low-density a-InGaZnO4 (ρ = 4.75 g/cm³), Zn atom (bonded to 3 O at 1.86 to 1.90 Å), defect-free, melt-quenched sample 2 by r²SCAN with semicore states (remark: such values missed their lab check; a learned potential made the glass) → C_Q(⁶⁷Zn) 54.4 MHz
amorphous In-Ga-Zn-O (In:Ga:Zn = 1:2:1), Zn atom (bonded to 5 O; 3.59 Å from the defect) at an O vacancy holding two H (charge 0; as two H on metals; the missing O was bonded to 1 In, 2 Ga and 1 Zn; nearest metals Zn at 1.9 Å, Ga at 2.0 Å, In at 2.2 Å, Ga at 3.0 Å and Ga at 3.2 Å) by LAK on r²SCAN geometries (remark: such values missed their lab check; a learned potential made the glass; includes a lasting rearrangement of the glass) → C_Q(⁶⁷Zn) -23.3 MHz
amorphous In-Ga-Zn-O (In:Ga:Zn = 3:1:2), Zn atom (bonded to 4 O; 3.68 Å from the defect) at interstitial H (charge -1; as H on metal; nearest metals Zn at 1.7 Å, Zn at 1.7 Å, In at 3.0 Å, In at 3.2 Å and Ga at 3.3 Å) by HSE06 on r²SCAN geometries (remark: such values missed their lab check; a learned potential made the glass; the structure isn't a minimum in HSE06; usually not the lowest form at this charge; includes a lasting rearrangement of the glass) → C_Q(⁶⁷Zn) -14.1 MHz
amorphous InZnO_x (In/Zn = 1/3), Zn atom (bonded to 4 O; 3.19 Å from the defect) at interstitial H (charge -1; as a hydroxyl; nearest metals Zn at 2.3 Å, Zn at 2.4 Å, In at 2.7 Å, Zn at 2.7 Å and Zn at 2.8 Å) by r2SCAN meta-GGA (remark: such values missed their lab check; a learned potential made the glass; it may ionize in a larger cell; metals trap two of the electrons, and in HSE06 such forms are almost never as stable as charge +1) → C_Q(⁶⁷Zn) -24.6 MHz, quadrupolar asymmetry parameter η_Q 0.61
amorphous In-Ga-Zn-O (In:Ga:Zn = 1:1:4), Zn atom (bonded to 4 O at 1.91 to 2.01 Å), defect-free, melt-quenched sample 2 by r2SCAN meta-GGA (remark: such values missed their lab check; a learned potential made the glass) → C_Q(⁶⁷Zn) 16.2 MHz, quadrupolar asymmetry parameter η_Q 0.49